First-principles data

Crystal & Symmetry & Functional & Remark & Formation energy from the elements [eV atom⁻¹] \\
\hline
ordered GaSb$_{0.25}$As$_{0.75}$ & Cm & DFT (LDA) & - & -0.24 \\
ordered ZnS$_{0.5}$Se$_{0.5}$ & I4$_1$/amd & PET-OMat-S (machine-learned potential) & - & -0.44 \\
Hf$_3$TaBi$_2$As$_2$ & P3m1 & r2SCAN+SOC & - & -0.51 \\
NaK5P2 & P3m1 & PBEsol+D3(BJ) & - & -0.27 \\
RhCo2Ir2Al5 & P4/mmm & DFT (PBEsol) & - & -0.84 \\
As$_2$STe$_2$ & R-3m & SCAN & doubtful: it includes the strain energy of another functional's geometry & -0.05 \\
Mn16PbGe & C2/m & DFT (PBEsol) & - & 0.08 \\
CsScS$_2$ & R-3m & LAK & - & -2.00 \\
CrCo$_5$Cu$_2$ & I4/mmm & hybrid DFT (HSE06) & doubtful: the cell isn't fully relaxed & 0.09 \\
Hf2TiNi4Ge4 & Immm & DFT (PBEsol) & - & -0.70 \\
Hg$_4$PbSe$_2$Te$_3$ & R3m & DFT (r2SCAN) & - & -0.23 \\
Pt5Au & P4/mmm & DFT (r2SCAN) & - & 0.02 \\